compound & space group & case & functional & remark & result \\
\hline
MoN & Pnma & Ar trapped at a vacancy of N, Ar next to 6 Mo and 8 N & PBEsol on rescaled r²SCAN geometries & not checked against measurements; the small cell strains the interstitial, raising its energy & binding energy of interstitial argon to the vacancy excluding ZPE (positive for attraction) 4.03 eV; vacancy trap binding energy for the argon interstitial (attraction positive, r2SCAN ZPVE included) 4.02 eV \\
TiN(111)/m-HfO$_{2}$(001)/TiN(111) stack & - & O atom (bonded to 3 Hf at 2.02 to 2.20 Å; 2.4 Å from the defect's centre; 3.2 Å into the monoclinic HfO2(001) from the electrode's outer plane) at an O vacancy (0.9 Å outside the electrode's outer plane) in a stack & PBEsol ΔSCF on r²SCAN geometries & atoms' shifts narrowly missed their lab check; one small model of the interface & O 1s CLS vs. the same atom with the defect absent 0.11 eV; initial-state contribution to the O 1s core-level shift relative to the same atom without the defect 0.24 eV; O 1s chemical shift due to final-state effects, relative to the same atom in the defect-free system -0.13 eV \\
non-crystalline Ga-Zn oxide of metal composition Ga:Zn = 1:5 & - & metal atom (of those within 4 Å) whose 1s level changes most at an O vacancy (charge +2) & LAK on r²SCAN geometries & such values missed their lab check; a learned potential made the glass; some sites include a lasting rearrangement of the glass & magnitude of the ⁷¹Ga quadrupole coupling constant C_Q, averaged over 4 sites where the metal is Ga 52.9 MHz; lowest gallium-71 quadrupolar coupling magnitude C_Q across 4 sites where the atom is gallium 23.6 MHz; max abs(C_Q) of ⁷¹Ga for 4 sites with Ga as that atom 64.8 MHz; 1σ scatter in the magnitude of C_Q(⁷¹Ga) over 4 sites occupied by Ga 19.6 MHz \\
OH-terminated amorphous SiO$_{2}$ (4.1 OH nm⁻²) & - & band of the torsion of OH bonded to Si (the lower in wavenumber of 2 such; one mode per cell) at the reacting site after the step O-H* + SiMe3(OEt) → O-SiMe2(OEt)* + CH4, supercell cross-section 1.5 nm² & GGA-PBEsol & such values missed their lab check in r2SCAN+rVV10; one small patch, and a learned potential made the glass; the product may have lower forms & harmonic wavenumber 823 1/cm \\
sapphire (aluminum oxide) & - & substitutional Pt on the Al site, charge -1, spin 1, about C3 symmetry, nucleus: Al with 6 O at 1.84 to 2.01 Å, 2.81 Å from the atom with the most spin, mean of 3 alike & HSE06 & - & quadrupole coupling constant C$_{Q}$(²⁷Al) -1.88 MHz; η$_{Q}$ 0.40; atomic spin population (Voronoi partitioning) -0.003 electrons; site-projected net spin of s character (PAW sphere) -0.001 electrons; PAW-sphere p spin population of the atom -0.001 electrons; d contribution to the site's PAW-sphere spin magnetisation -0.001 electrons \\
monoclinic HfO$_{2}$(010) between tungsten(110) electrodes & - & Hf atom (bonded to 5 O at 2.08 to 2.18 Å and 1 W at 3.15 Å; 4.3 Å from the defect's centre; 3.0 Å into the monoclinic HfO2(010) from the electrode's outer plane) at N on O's site (1.5 Å outside the electrode's outer plane) in a stack & LAK ΔSCF on r²SCAN geometries & atoms' shifts narrowly missed their lab check; one small model of the interface; atoms move off their sites; without the defect, a final state screened by an electron from the metal, up to 1 eV under the poorly screened one; a final state screened by an electron from the metal, up to 1 eV under the poorly screened one; the frozen core made Hf's shifts 21% too large in test molecules & Hf 4f CLS vs. the same atom with the defect absent -0.20 eV \\
a shorted capacitor of wurtzite Ga0.67Sc0.33N (0001) between W-ended WN(0001) electrodes & - & 8 cation planes thick, ordered alloy with zigzag chains of the rarer cation, NiAs-type WN strained to fit the film, single domain, at the interface that the polarization points away from & r²SCAN+rVV10 & not checked against measurements; an interface reacted & surface density of contacts between the film's Sc and the electrode's W 10.6 per nm²; shortest contact distance between film Sc and electrode W atoms 3.00 Å; average Sc–W contact length (Sc in the film, W in the electrode) 3.05 Å \\
wurtzite GaN & P63mc & Cd on Ga's site next to Cd on Ga's site, charge +1, spin 3/2, about C1 symmetry, nucleus: N with 2 Ga at 1.90 to 1.91 Å and 2 Cd at 2.14 to 2.17 Å, with the most spin & r²SCAN on HSE06 geometries & in a test radical the isotropic part was over 25% off the all-electron value & ¹⁴N isotropic hyperfine coupling constant 11.0 MHz; ¹⁴N anisotropic hyperfine constant b (A∥ = a + 2b) 5.68 MHz \\
baddeleyite-type hafnia & - & pair made of substitutional La on the Hf site and substitutional Zr on the Hf site, charge +1, spin 1, about C1 symmetry, nucleus: O with 1 Zr at 2.09 Å, 2 Hf at 2.11 to 2.25 Å and 1 O at 2.29 Å, 2.29 Å from the atom with the most spin & HSE06 & - & PAW-sphere p spin population of the atom 0.373 electrons \\
bare anatase TiO2(101) & - & reaction Ti(OiPr)4 → Ti(OiPr)3* + OiPr* (dissociative adsorption), 1.16 nm² cell & rev-vdW-DF2//r²SCAN+rVV10 & not checked against measurements & adsorption energy before reaction, E(adsorbed) − E(separated) -2.08 eV; overall reaction energy, from the separated reactants to the product -2.22 eV; best-site reaction energy, separated reactants to product (best of the sites found) -2.57 eV \\
clean NiSi(010) (Pnma setting, b the shortest axis) & - & C atom (bonded to H, 2 C and Co, and to Si of the surface) of intact adsorbed CoCp(CO)2, coverage = 0.89/nm2 & r²SCAN on r²SCAN+rVV10 geometries & the thin slab distorts; the surface is metastable, as it has a lower form; partly dissociated, with a bond stretched by over 18% & ground-state Bader charge of C -0.34 e; Bader charge of C with the core hole (hole charge included) -1.14 e; adsorbate Bader electron gain in the core-hole state (overstates charge transfer) 0.86 \\
bare monoclinic ZrO$_{2}$($\bar{1}$11) & - & reaction AlMe2(OiPr) → AlMe(OiPr)* + Me* (dissociative adsorption), slab area 1.33 nm² per cell & r²SCAN+rVV10 & - & zero-point energy correction to the activation barrier from the adsorbed state -0.02 eV; ZPE correction to the TS energy (relative to separated reactants) 0.01 eV; ΔZPE_ads (pre-reaction state) 0.03 eV; zero-point correction to the reaction energy from the separated reactants to the product 0.03 eV \\
the reaction SiH3CH3* → CH3* + SiH3* on Co/Si-terminated CoSi(100) precovered with 3.2 Me-amd per nm² & - & 1.56 nm² cell, Me-amd: N,N'-dimethylacetamidinate & r²SCAN+rVV10//rev-vdW-DF2 & the same calculation in rev-vdW-DF2 missed its lab check on clean surfaces' barriers; it may split as it lands; the layer has a lower arrangement that the search missed; the slab's lower magnetic state isn't used & activation energy (E$_{a}$) relative to the adsorbed reactant state 1.39 eV \\
AlH(CH$_{2}$CHCH$_{2}$)* dissociation to AlH* + CH$_{2}$CHCH$_{2}$* on NiAl(100)-Al & - & - & optB88-vdW//rev-vdW-DF2 & this method puts whole depositions too far uphill & energy of reaction with all species adsorbed separately -0.76 eV \\
bond scission in Si$_{2}$Cl$_{6}$* giving SiCl$_{2}$SiCl$_{3}$* + Cl* on Si-terminated tetragonal MoSi$_{2}$(112) after adsorption of an additional 16.9 Si atoms nm⁻² & - & cell cross-section 1.24 nm^2 & harmonic transition-state theory on rev-vdW-DF2 & this method missed its lab check on clean surfaces' barriers; the surface itself rearranges; the layer rearranges into a lower form than its reference; the layer has a lower arrangement that the search missed; counts from the reactant's rearranged layer; DFT didn't follow the whole path; may be too fast, as any rise to the separated fragments isn't counted & log10(k$_{f}$/s⁻¹) at 200 °C 9.9; log10(k$_{f}$/s⁻¹) at 300 °C 10.3; log10(k$_{f}$/s⁻¹) at 400 °C 10.6 \\
hexagonal lanthana & - & pair made of substitutional Ge on the La site and an O self-interstitial, charge -1, on the O site with 4 La at 2.37 to 2.45 Å, atom: O with 4 La at 2.30 to 2.63 Å and 3 O at 2.84 to 2.87 Å, part of the defect & PBEsol ΔSCF on r²SCAN geometries & such values missed their lab check & ΔE$_{B}$(O 1s) relative to the perfect-crystal O site average -0.13 eV \\